Computed values

Q: What does harmonic transition-state theory on optB88-vdW//rev-vdW-DF2 give for *CHCC → *CCC + *H over Ru(10-15) (remark: the same calculation in rev-vdW-DF2 missed its lab check on barriers)?
A: The log10 k<sub>f</sub>(200 °C) in s⁻¹ is 0.8, the log10 k<sub>f</sub>(300 °C) in s⁻¹ is 3.0, the log10 k<sub>f</sub>(400 °C) in s⁻¹ is 4.5 and the log10 of the reverse reaction rate per site in s⁻¹ at unit coverages and 300 °C is 5.2.